## La₂RhPtP₂ (No. 156), neutral antisite Rh on the P sublattice (RhP) (next to 3 Rh), 54-atom supercell
r²SCAN results
average outward relaxation of the first-neighbor shell around the defect: 0.103 Å
maximum atomic displacement in the host lattice: 0.103 Å